Calculated properties

r²SCAN predicts that a Zn atom (bonded to 4 O; 3.75 Å from the defect) at an O vacancy holding one H (charge +1; as H on metal; the missing O was bonded to 1 Ga and 2 Zn; nearest metals Ga at 1.7 Å, Zn at 1.9 Å, Zn at 3.3 Å, Zn at 3.3 Å and Ga at 3.3 Å) in amorphous Ga-Zn oxide (Ga:Zn = 1:2) (remark: not checked against measurements; a learned potential made the glass; without the cell's charged background, about 0.2 eV higher per unit of positive charge; with the core hole its sign may differ) has a Zn 1s binding energy shift in the initial-state approximation, relative to the Zn mean in the pristine film of 0.11 eV and a defect-induced initial-state shift in the Zn 1s binding energy of the same atom of 0.03 eV.
r2SCAN molecular dynamics predicts that the antimony recoil atom in Sb$_2$Te$_3$ (tetradymite structure, bonded to 6 Te, 140-atom cell at 0 K, at r2SCAN+rVV10's lattice, kicked along [-0.49 -0.51 1 -0.26], 24° from pointing at a bonded neighbour, on a line that passes 1.3 Å from the Te atom 2.9 Å ahead) (remark: not checked against measurements) has a stored energy E$_{stored}$ of the relaxed displacement damage from a primary knock-on atom of 13.1 eV of 2.92 eV and a stored energy E$_{stored}$ of the relaxed displacement damage from a primary knock-on atom of 14.3 eV of 2.92 eV.
rev-vdW-DF2 predicts that adsorbed AlH on Al/Ru-terminated RuAl(110) (remark: this method missed its lab check) has a formation energy with respect to solid Al and gas-phase H$_2$ of -1.29 eV.
HSE06 on r2SCAN+rVV10 geometries gives 4L GaS (AbbA/BccB/CbbC/BccB) (sites lettered from the bottom, anions in capitals) (remark: not checked against measurements) a valence band maximum at the Γ point with respect to the top-surface vacuum level of -6.282 eV, a share of the VBM partial charge density in layer 1 from the bottom of 14 %, a share of the VBM partial charge density in layer 2 from the bottom of 37 %, a share of the VBM partial charge density in layer 3 from the bottom of 36 %, a share of the VBM partial charge density in layer 4 from the bottom of 13 % and a CBM at M vs. vacuum (top surface) of -3.746 eV.
r2SCAN with HSE06 band edges gives the C interstitial ($\mathrm{C_{i}}$) in PbZrO$_3$ in Pbam, No. 55 (with the pure elements as reservoirs) (remark: a lower state may be missing; not checked against measurements) a ΔH$_f$ (E$_F$ = E$_{VBM}$ + E$_g$/2) of 2.17 eV and a most stable charge state with the Fermi level at midgap of 4 e.
PW6B95-D3(BJ)//ωB97X-D3(BJ) predicts that the vapor-phase ligand metathesis of RuOF$_4$ with SiH$_2$Cl$_2$ giving RuH(O)F$_3$ and SiHCl$_2$F (remark: not checked against measurements; a species has a lower, rearranged form) has a ΔH$_r$(T = 298 K) of -177.7 kJ mol⁻¹.
r2SCAN on r2SCAN+rVV10 geometries predicts that an O atom (bonded to C and In; accepting an H bond from O; one of 6 alike) of intact adsorbed In(acac)3 on (0001)-oriented α-Al$_2$O$_3$ with its surface hydroxylated to 15.3 bridging OH per nm² (coverage 0.73 per nm²) has a ground-state QTAIM charge of O of -1.23 e, an O Bader charge (core-hole state, incl. hole charge) of -0.74 e, an adsorbate's uptake of Bader electrons in response to core ionisation (overstates the charge transfer) of 0.12 and a spread of the O 1s initial-state shifts across like atoms (highest minus lowest) of 0.23 eV.
HSE06 (partly with r2SCAN force constants) + T-matrix and Boltzmann transport gives substitutional Sr (SrGe) in Ge (charge -2, Sr relaxed off the site, like an interstitial beside a vacancy, no free-carrier scattering, 1e20 defects/cm³) (remark: the same calculation in r2SCAN missed its lab check on dopants that give free carriers; from a small supercell, whose images affect the defect strongly; rough, as an atom is too loosely held to be harmonic) a LTC at 300 K with a 20 nm boundary MFP of 5.46 W m-1 K-1, a LTC at 300 K with a 100 nm boundary MFP of 8.83 W m-1 K-1 and a LTC at 300 K with a 1000 nm boundary MFP of 12.2 W m-1 K-1.
r²SCAN gives Si substituting for Hf at the (100) twin boundary in monoclinic HfO2 (substituting for Hf 1.9 Å from the boundary plane, charge 0, one solute atom per 1.10 nm²) (remark: not checked against measurements; the solute relaxes over 1 Å off that site) a segregation energy relative to a substitutional site in bulk HfO$_2$ (negative = favorable segregation) of 0.61 eV.
HSE06 gives a La atom occupying a Hf lattice site (LaHf) in HfZrO$_4$ in Cmmm, No. 65 a La off-site displacement, q = +1 of 0.45 Å.
r2SCAN+rVV10 predicts that the band of the O-H stretch of weakly hydrogen-bonded OH bonded to Si (the higher in wavenumber of 2 such; 2 modes per cell) at the reacting site before the step O-H* + BCl3 → O-BCl2* + HCl on α-cristobalite SiO2(101) with 4.9 single silanols per nm² (1.6 nm² cell) (remark: not checked against measurements) has an integrated IR absorption intensity per cell, polarised along the surface normal of 8.9 km/mol.
HSE06 gives N on the B site (NB) in BN in F-43m, No. 216 (charge +1, spin 1/2, about C3v symmetry, nucleus: N with 3 N at 1.46 Å, part of the defect, 2.03 Å from the atom with the most spin) a principal component of A(¹⁴N) with the smallest absolute value of 110 MHz, an intermediate-magnitude principal value of the ¹⁴N hyperfine tensor of 110 MHz, a ¹⁴N HFC tensor principal value of greatest magnitude of 167 MHz and a core-polarization contribution to the ¹⁴N isotropic hyperfine coupling constant of -18.0 MHz.
binary-encounter-Bethe (BEB) theory on G0W0 levels//ωB97X-D3(BJ) gives gaseous IrHCl (name: chlorohydridoiridium) (remark: not checked against measurements) a total electron-impact ionization cross section at 70 eV of 11.3 Å², a total electron-impact ionization cross section at 100 eV of 10.9 Å², a total electron-impact ionization cross section at 200 eV of 8.49 Å², a total electron-impact ionization cross section at 500 eV of 4.95 Å² and a total electron-impact ionization cross section at 1000 eV of 2.99 Å².
HSE06 predicts that the B-B pair (BSi–BSi) in zinc blende SiC (3C polytype, charge -1, spin 1/2, about Cs symmetry, nucleus: Si with 4 C at 1.87 to 1.90 Å, 1.87 Å from the atom with the most spin, mean of 2 alike) has a spin-up minus spin-down electron count in the atom's Voronoi cell of 0.011 electrons, a s-orbital spin population in the atom's PAW sphere of -0.003 electrons, a N$_p$↑ − N$_p$↓ in the atom's PAW sphere of -0.006 electrons and a d-orbital spin population in the atom's PAW sphere of 0.011 electrons.
PBEsol ΔSCF on HSE06 geometries gives a Ga atom (bonded to 4 O at 1.81 to 1.89 Å; 2.2 Å from the defect's centre; 4.4 Å into the amorphous InGaZnO4 from the interface) at a Ga vacancy with added 2 H (charge -1; 2.4 Å into the amorphous InGaZnO4 from the interface) in a stack of amorphous SiO2 on amorphous InGaZnO4 (remark: atoms' shifts narrowly missed their lab check; one small model of the interface; includes a wider rearrangement of the stack; atoms move off their sites) a change in the same atom's Ga 2p binding energy on introducing the defect of -0.01 eV, a Ga 2p initial-state shift referenced to the same atom without the defect of -0.07 eV and a final-state (screening) contribution to the Ga 2p binding energy shift relative to the same atom in the defect-free structure of 0.06 eV.
HSE06 on r2SCAN+rVV10 geometries predicts that the polar Pca2₁ phase of Hf$_{0.5}$Zr$_{0.5}$O$_2$ with 6.25 cat.% Tb and compensating vacancies on 1.56% of O sites (stress-free, one quasi-random Hf15Zr15Tb2O63 cell, uniform polarization reversal through the tetragonal structure) (remark: not checked against measurements) has a ferroelectric switching energy barrier of 46.9 meV per formula unit.
r2SCAN on HSE06 geometries gives Li on Zn's site next to Na on Zn's site in wurtzite ZnO in P63mc (charge -1, spin 1/2, about C1 symmetry, nucleus: O with 1 Li at 1.93 Å and 3 Zn at 1.93 to 1.95 Å, 2.92 Å from the atom with the most spin) a ¹⁷O NQCC of 2.29 MHz and a spin-up minus spin-down electron count in the atom's Voronoi cell of 0.074 electrons.
HSE06 gives Y-doped m-Hf$_{0.25}$Zr$_{0.75}$O$_2$ (P21/c), 6.25 cat% Y, with 1.56% compensating O vacancies (stress-free, one quasi-random Zr23Hf7Y2O63 cell) (remark: not checked against measurements) a calculated E$_g$ (counting any defect levels) of 5.27 eV.
r²SCAN gives a Zn atom (neighbours O at 1.93, 2.11, 2.14 and 2.48 Å; H at 1.64 Å; nearest metal Ga at 2.82 Å; 1.64 Å from the defect) at an O vacancy holding two H (charge 0; as two H on metals; the missing O was bonded to 3 In and 1 Zn; nearest metals Zn at 2.3 Å, In at 2.3 Å, In at 2.4 Å, In at 2.5 Å and In at 3.0 Å) in amorphous phase of In-Ga-Zn-O with 1:3:6 cation stoichiometry (remark: not checked against measurements; a learned potential made the glass; with the core hole its sign may differ) a Zn 1s binding energy shift in the initial-state approximation, relative to the Zn mean in the pristine film of 0.63 eV and a defect-induced initial-state shift in the Zn 1s binding energy of the same atom of 0.42 eV.
DD-PBE0 on HSE06 geometries predicts that the Au-Fe pair ($\mathrm{Au_{Si}}$–$\mathrm{Fe_{i}}$) in Si (charge +1, spin 1, about Cs symmetry, nucleus: Si with 4 Si at 2.35 to 2.36 Å, 4.94 Å from the atom with the most spin) (remark: may be spin-contaminated) has a spin-up minus spin-down electron count in the atom's Voronoi cell of -0.019 electrons.
r2SCAN+rVV10 predicts that initially bare tetragonal SrTiO3(001), SrO-ended, after replacing 9.9 O per nm² by S (1.21 nm² cell) (remark: the slab may be too thin; this coverage is unstable against its neighbours, or a lower structure was missed) has a N$_{broken}$ (back bonds, per cell) of 0.
TASK predicts that interstitial O near the SiO$_2$/GaN(1-100) interface (0.5 Å into the amorphous SiO2 from interface 1, bonded to 2 Si at charge 0, bonded to 2 Si at charge -2) (remark: one site in one model; the defect moves or rebonds away from this site; not converged with the cell's size; the same calculation in HSE06 missed its lab check) has an E(0/-2) − E$_V$, with E$_V$ of GaN of 2.30 eV.
DD-r2SCAN predicts that a Ge atom occupying a Zn lattice site (GeZn) in ZnSe (in its lowest form at each charge) (remark: not checked against measurements) has a relaxation volume for q = +1, E$_F$ at the VBM of 11.7 Å³, an Ω$_{rel}$ for q = +1 with E$_F$ at the conduction-band minimum of 22.9 Å³, a sensitivity of the defect formation energy to biaxial tensile strain in the (001) plane, charge state +1, electron chemical potential at the VBM of -40 meV/% and a strain sensitivity of the charged-state formation energy at the VBM, q = +1, uniaxial tensile stress along [110], signed per unit tensile strain of -20 meV/%.
G0W0@ωB97X-D3(BJ)//ωB97X-D3(BJ) predicts that gaseous MoO2(NH2) (name: amidodioxomolybdenum) (remark: not checked against measurements) has a vertical ionization energy from occupied level 13 (counted from the HOMO, degenerate levels as one) of 27.5 eV and a vertical ionization energy from occupied level 14 (counted from the HOMO, degenerate levels as one) of 28.2 eV.
RPBE on r2SCAN geometries gives a recoiling O atom in InGaZnO4 (layered, Ga/Zn-ordered structure, axes b < a < c, bonded to 3 In and 1 Zn, 182-atom cell at 0 K, kicked about 3° off [100], 60° from pointing at a bonded neighbour, on a line that passes 0.9 Å from the In atom 3.9 Å ahead, one trajectory after a recoil of 14.3 eV) (remark: not checked against measurements; may depend on the k-points and the cell's size) a total formation energy of the relaxed residual defects of 5.79 eV.
r2SCAN+rVV10//rev-vdW-DF2 predicts that c-[CCH$_2$CH$_2$CHCHCH$_2$CHCH]* + O* → c-[CCH$_2$CH$_2$CHCCH$_2$CHCH]* + OH* on Rh(100) (remark: the same calculation in rev-vdW-DF2 missed its lab check) has an E$_{TS}$ − E$_{IS}$, with the reactants adsorbed separately as the initial state of 1.24 eV.
HSE06 predicts that Y on Ga's site in Ga3AlP4 in P-43m (an ordered alloy, with the pure elements as reservoirs) (remark: a hybrid suits this metal reservoir poorly; not checked against measurements) has a ΔH$_f$ (E$_F$ = E$_{VBM}$ + E$_g$/2) of -0.20 eV, a most stable charge state with the Fermi level at midgap of 0.00 e and a defect formation energy at the valence band maximum (q = 0) of -0.20 eV.
r2SCAN+rVV10//rev-vdW-DF2 gives the reaction AlH3(N(CH3)3)* → AlH2(N(CH3)3)* + H* on Ru(0001) precovered with 11.8 F per nm² (1.02 nm² cell) (remark: the same calculation in rev-vdW-DF2 missed its lab check on clean surfaces' barriers; an adsorbed state may be short-lived; it may split as it lands; the saddle has no imaginary mode on a rigid slab; the saddle is mainly another motion than the bond's breaking) an intrinsic activation energy of the surface step, from the adsorbed reactant of 0.01 eV.
GGA-PBEsol gives polar orthorhombic Hf$_{0.5}$Zr$_{0.5}$O$_2$ (space group Pca2_1) with 12.5% of the cations replaced by Ta and 6.25% of the anions replaced by N (stress-free, one quasi-random Hf14Zr14Ta4O60N4 cell, single domain, axis 1 the long one and 3 along the polarization as counted from fluorite) (remark: not checked against measurements) a second-order elastic constant C11 of 386 GPa, a second-order elastic constant C22 of 397 GPa, a second-order elastic constant C33 of 394 GPa, a second-order elastic constant C23 of 136 GPa, a second-order elastic constant C13 of 118 GPa and a second-order elastic constant C12 of 149 GPa.
transition-state theory with Eckart tunneling on PBE0-D3(BJ)//ωB97X-D3(BJ) gives the gas-phase abstraction Ir(acac)3 + H → Ir(CH3C(O)CHC(CH2)O)(acac)2 + H2 (acac: acetylacetonate) (remark: not checked against measurements) a log10 of the high-pressure-limit rate constant (cm³ molecule⁻¹ s⁻¹) at 100 °C of -12.3, a log10 of the high-pressure-limit rate constant (cm³ molecule⁻¹ s⁻¹) at 200 °C of -11.9, a log10 of the high-pressure-limit rate constant (cm³ molecule⁻¹ s⁻¹) at 300 °C of -11.6 and a log10 of the high-pressure-limit rate constant (cm³ molecule⁻¹ s⁻¹) at 400 °C of -11.3.
ωB97X-D3(BJ) gives the reactant complex of the gas-phase ligand exchange SnCl2 + In(CH3)3 → Sn(CH3)Cl + In(CH3)2Cl (singlet) an indium–chlorine distance for the bond that the reaction forms of 4.35 Å and a Mayer bond order of the new In–Cl bond made by the reaction of 0.02.
r²SCAN gives the Cl-N pair (ClS–NS) in 2H-MoS$_2$ (2H polytype, at the measured lattice, charge -1, Cs symmetry, local vibrational mode: the 4th highest of 4, mostly of atoms other than the defect's N, in a phonon gap) (remark: its lab check passed, but had no case like this) a change in harmonic vibrational frequency on ¹⁵N labelling of the ¹⁴N atom of the defect of -0.4 cm-1.